Simulation summary

| Formula | System | Theory | Remark | Zero-point energy correction to the transition-state energy relative to the free gas and the empty glass [eV] |
|---|---|---|---|---|
| densified a-SiO2 | reaction Si-O + NH3 → Si-NH2 + H-O of one molecule with one Si-O bond, one typical bond, r = 1.62 Å, θ(Si–O–Si) = 137°, nearest neighbors of attacked Si: 4 O, of leaving O: 2 Si | r²SCAN+rVV10 | the glass is a bond-switching model; the attacked bond doesn't fully break | 0.01 |
| BSG dielectric containing four boron atoms per 15 silicon atoms (represented by Si30B8O72) | reaction Si-O + HCl → Si-Cl + H-O of one molecule with one Si-O bond, one typical bond, r = 1.62 Å, θ(Si–O–Si) = 130°, nearest neighbors of attacked Si: 4 O, of leaving O: 2 Si | r²SCAN+rVV10 | the glass is a bond-switching model; the highest of 2 saddles; rough, as the saddle's unstable mode wasn't resolved | 0.14 |